Simulation summary

r²SCAN predicts that a neutral Pd-on-Au antisite defect (Pd_Au) (site 2 of 3) in PdAu3 in Pmm2, #25 (32-atom cell, Au-rich) has an E_form of 0.2 eV.
r²SCAN gives a (10-10) slab of Zr6CO2 (about 15 Å thick (on the ordered crystal's own axes), with S for the outermost O) an electronic DOS in a window of about ±0.2 eV centered on the Fermi energy of 0.847 states/eV per atom.
PET-OMat-S (machine-learned potential) predicts that Pd2Cu4Ag in Cm has a formation energy per atom of -0.1 eV per atom.
PBEsol gives TlCoBiCl6 in P312, #149 a mean atomic volume of 29 Å³ per atom.
PBEsol gives the In5P4Sb (010) surface in Cm, #8 (4.2 Å film) a surface formation energy of 0.5 J m-2.
HSE06+D3 predicts that Sn2PtSe6 in C2/m, #12 has a density ρ of 6.721 g/cm³, a mean nearest-neighbour distance of 2.581 angstrom, a cell length a of 13.87 angstrom, a b-axis lattice constant of 3.777 angstrom, a c lattice constant of 8.838 angstrom and a conventional-cell β of 104.7 °.
PET-OMAD-S (machine-learned potential) predicts that Hf4Ti2Al3C3 in C2/c has a formation energy per atom of -0.7 eV per atom.
PET-OMat-S (machine-learned potential) gives Ca2CdAg in P4/mmm, #123 a mean atomic volume of 27 Å³ per atom.
r²SCAN predicts that vanadium substituting for W in TaW2Mo2 in R-3m, #166 (1 in 14) has a cell length a of 4.503 angstrom, a c lattice constant of 13.73 angstrom, an avg. dopant–NN distance (8 neighbors) of 2.732 angstrom and an atomic volume change ΔΩ/Ω0 of -0.451 %.
HSE06 predicts that Ga substituting for Si (Ga_Si) in La3CuSiS7 in P63, #173 (1 in 4) has a calculated largest spacing between adjacent energy levels near the Fermi level of 2.642 eV and a calculated HOMO-LUMO energy gap ΔEHL of 0.000 eV.
r2SCAN-L predicts that neutral H in an interstitial position (H_i) in MoSi in P4/nmm, #129 (32-atom cell) has an electronic DOS in a window of about ±0.4 eV centered on the Fermi energy of 0.365 states/eV per atom.
r²SCAN gives a neutral Sc monovacancy (V_Sc) in ScZrNi2 in Fm-3m, #225 (32-atom cell, from the pure elements) (remark: doubtful) an E_form of 2.3 eV.
LDA gives a 2D sheet of In2PbF4 an ionization energy of 5.5 eV.
OFR2 gives UPt2Sn in P63/mmc an electronic DOS in a window of about ±0.2 eV centered on the Fermi energy of 1.320 states/eV per atom, a degree of spin polarisation around EF of 44.38 % and a maximum local spin moment of 1.801 μ_B.
r²SCAN predicts that the Sc4FeTe (001) surface in C2/c, #15 (10.1 Å film) has a surface formation energy of 1.4 J m-2.
PBEsol predicts that LiSrZnF6 in P312, #149 has an elastic constant C33 of 84.18 GPa, an elastic constant C44 of 35.08 GPa, a Poisson's ratio (Voigt–Reuss–Hill average) of 0.335, a polycrystalline longitudinal elastic wave velocity vl of 4.733 km/s, a polycrystalline shear wave velocity of 2.357 km/s and an elastic Debye temperature θD of 332.5 K.
TM predicts that vanadium substituting for Ta (12-fold site) in Ta3B4 in Immm, #71 (1 in 15) has an electronic DOS in a window of about ±0.4 eV centered on the Fermi energy of 0.292 states/eV per atom.
PBEsol predicts that neutral F in an interstitial position (F_i) in MoWO6 in P4mm, #99 (32-atom cell) (remark: doubtful: the moment doesn't fit the electron count, so bands are partly filled on this k-mesh) has a total magnetization of the cell of 0.778 μ_B and a maximum local spin moment of 0.457 μ_B.
OFR2 gives the Ca2Ag (101) surface in I4/mcm, #140 (12.2 Å film) a calculated Eg of 0.0 eV.
PBEsol gives a neutral Sr vacancy in Sr2FeAlO6 in P4/mmm (40-atom cell, from the pure elements) an E_form of 8.9 eV.
r²SCAN predicts that Hg substituting for In (Hg_In) in Ca2Au3InAl4 in P-4m2, #115 (1 in 4) has an electronic DOS in a window of about ±0.4 eV centered on the Fermi energy of 0.387 states/eV per atom.
PBEsol gives a neutral Pt vacancy (site 2 of 4) in Pt4S2Se3Te3 in Pm (24-atom cell) an average outward movement of the atoms coordinating the defect site of 0.082 angstrom and a displacement d_max of the most displaced host atom of 0.253 angstrom.
r²SCAN gives the TiRuSi (010) surface in Pnma, #62 (5.9 Å film) a calculated Eg of 0.0 eV.
HSE06 predicts that a neutral Al-on-Ti antisite defect (Al_Ti) in Ti2TaNi2Al5 in P4/mbm, #127 (40-atom cell) has an electronic DOS in a window of about ±0.4 eV centered on the Fermi energy of 0.443 states/eV per atom.